Calculated properties

| Formula | System | Method | Remark | Result |
|---|---|---|---|---|
| reaction Ir(C2H4)2(Cp)* → Ir(C2H4)2* + (Cp)* on Ir(111) precovered with 5.6 CO per nm² | A = 1.61 nm² | RPBE//rev-vdW-DF2 | DFT didn't follow the whole path; the reactant is unbound in this method, so this means little | energy barrier for the surface reaction from the adsorbed initial state 1.36 eV |
| reaction Zr(cyclo[C(CH2)CHCHCHCH])(MeCp)* → Zr(MeCp)* + cyclo[C(CH2)CHCHCHCH]* on Al-terminated D023-ZrAl3(110) | - | rev-vdW-DF2 | this method missed its lab check; only an estimate, as no saddle converged | energy barrier for the surface reaction from the adsorbed initial state 0.79 eV |
| reaction Ru(CH2CHCHCH2)(PhEt)* → Ru(CH2CHCHCH2)* + PhEt* on Ru(0001) precovered with 3.8 NH per nm² | 1.59 nm² cell, PhEt: ethylbenzene | r2SCAN+rVV10//rev-vdW-DF2 | the same calculation in rev-vdW-DF2 missed its lab check on clean surfaces' barriers; a bond is so stretched that an adsorbate may be little more than its pieces | energy barrier for the surface reaction from the adsorbed initial state 0.27 eV |
| reaction Rh(C2H4)2(acac)* → Rh(CH3C(O)CHC(CH2)O)(C2H4)2* + H* on Rh(111) precovered with 10.2 H per nm² | 1.57 nm² cell, acac: acetylacetonate | r2SCAN+rVV10//rev-vdW-DF2 | the same calculation in rev-vdW-DF2 missed its lab check on clean surfaces' barriers; the slab's lower magnetic state isn't used | energy barrier for the surface reaction from the adsorbed initial state 0.44 eV; change in transition-state energy from the clean surface, with both energies relative to the gas 0.42 eV |
| the reaction Cu(iPr-amd)* → Cu* + iPr-amd* on Al/Cu-terminated η2-CuAl(001) (axes b < c < a) | iPr-amd: N,N'-diisopropylacetamidinate | RPBE//rev-vdW-DF2 | - | energy barrier for the surface reaction from the adsorbed initial state 0.96 eV; transition-state energy referenced to the vapour-phase reactant -1.69 eV |
| loss of a (CH$_3$)$_3$CN ligand from adsorbed Mo((CH$_3$)$_3$CN)2Cl$_2$ to give adsorbed Mo((CH$_3$)$_3$CN)Cl$_2$ and adsorbed (CH$_3$)$_3$CN on Mo(110) carrying 24.0 B per nm² | A = 1.75 nm² | r2SCAN+rVV10//rev-vdW-DF2 | the same calculation in rev-vdW-DF2 missed its lab check on clean surfaces' barriers; an adsorbed state may be short-lived; the barrier may be far too high, as the path may not begin at the reactant's lowest pose; the search may have missed a lower arrangement of the layer | energy barrier for the surface reaction from the adsorbed initial state 2.41 eV |
| elementary step cyclo[CCH$_2$CHCHCHCH$_2$CH$_2$CH]* → cyclo[CCHCH$_2$CH$_2$CHCHCHCH]* + H* on the Al/Cu-terminated θ-CuAl$_2$(101) surface | - | RPBE//rev-vdW-DF2 | - | energy barrier for the surface reaction from the adsorbed initial state 1.18 eV |
| reaction CoCp(CO)2* → CoCp(CO)* + CO* on Co/Si-terminated CoSi2(110) | - | RPBE//rev-vdW-DF2 | it probably has a faster way to split | energy barrier for the surface reaction from the adsorbed initial state 0.45 eV; transition-state energy referenced to the vapour-phase reactant 0.17 eV |
| decomposition of adsorbed Hf(NH$_3$)I$_4$ to adsorbed HfI$_4$ and adsorbed NH$_3$ on Hf/N-terminated HfN(100) | - | RPBE//rev-vdW-DF2 | only an estimate, as no saddle converged | energy barrier for the surface reaction from the adsorbed initial state 0.62 eV |
| reaction Ni(dmap)2* → Ni(CH3N(CH3)CHCH(CH3)O)(dmap)* + H* on Ni/Si-terminated NiSi(111) precovered with 5.2 Cl per nm² | 1.54 nm² cell, dmap: 1-dimethylamino-2-propoxide | optB88-vdW//rev-vdW-DF2 | the same calculation in rev-vdW-DF2 missed its lab check on clean surfaces' barriers; the layer rearranges into a higher form than its reference, and a lower one may exist; the search may have missed a lower arrangement of the layer | energy barrier for the surface reaction from the adsorbed initial state 1.19 eV; transition-state energy referenced to the vapour-phase reactant -1.77 eV |
| Ni(PF$_3$)$_4$* → Ni(PF$_3$)$_3$* + PF$_3$* over NiAl(110) terminated by Al and Ni, H precoverage 11.0 nm⁻² | A = 1.64 nm² | rev-vdW-DF2 | this method missed its lab check on clean surfaces' barriers | energy barrier for the surface reaction from the adsorbed initial state 1.30 eV; transition-state energy referenced to the vapour-phase reactant 0.78 eV; change in transition-state energy from the clean surface, with both energies relative to the gas -0.07 eV |